reaction Ru(EtCp)2* → Ru(EtCp)* + (EtCp)* on Ru(0001) precovered with 7.5 CO per nm², periodic surface cell of 1.59 square nanometres by RPBE//rev-vdW-DF2 (remark: any barrier to entering the layer is left out; DFT didn't follow the whole path) → transition-state energy referenced to the vapour-phase reactant 3.08 eV
dissociation of adsorbed HCHO into adsorbed HCO and H on CH2CHCH2-precovered Rh(111) (3.0 CH2CHCH2 per nm²), periodic surface cell of 1.01 square nanometres by rev-vdW-DF2 (remark: this method missed its lab check on clean surfaces' barriers; any barrier to entering the layer is left out) → transition-state energy referenced to the vapour-phase reactant -1.03 eV
reaction MoO2(acac)2* → MoO(acac)2* + O* on Mo(110) precovered with 9.1 NH per nm², 1.75 nm² cell, acac: acetylacetonate by r2SCAN+rVV10//rev-vdW-DF2 (remark: the same calculation in rev-vdW-DF2 missed its lab check on clean surfaces' barriers; the layer has a lower arrangement that the search missed; the barrier may be too high, as the path starts above the reactants' lowest state; the layer rearranges into a higher form than its reference, and a lower one may exist; any barrier to entering the layer is left out) → transition-state energy referenced to the vapour-phase reactant -3.09 eV
reaction Ir(MeCp)(cod)* → Ir(MeCp)* + cod* on Ir(111) precovered with 1.2 (MeCp) per nm², 1.61 nm² cell, cod: 1,5-cyclooctadiene by RPBE//rev-vdW-DF2 (remark: a lower path, on which other bonds change too, may exist; DFT didn't follow the whole path) → transition-state energy referenced to the vapour-phase reactant 3.51 eV